DFT results

At the DD-PBE0 on HSE06 geometries level, Cu on Hf's site in HfZrO4 (space group Pc) (polar orthorhombic phase, Hf and Zr in alternate (001) planes, charge +1, spin 2, about C1 symmetry, nucleus: Zr with 7 O at 2.04 to 2.30 Å, 3.62 Å from the atom with the most spin) (remark: hardly checked against measurements for such a metal; this charge is never the stable one; a lower, rearranged state exists; the isotropic part is numerically unsure by about 3 MHz; the isotropic part lacks core polarization) shows an a_iso(⁹¹Zr) of -3.08 MHz.
According to RPBE//r2SCAN+rVV10, the removal of one surface atom as ZnF2(g) on rearranged form of amorphous InGaZnO4 with OH, after replacing 1.7 OH per nm² by F (1.16 nm² cell) (remark: not checked against measurements; an upper bound; one patch of a glass that a learned potential made) has a ΔE_rem (minimum over sites found, any ligands supplied by the surface) of 3.37 eV.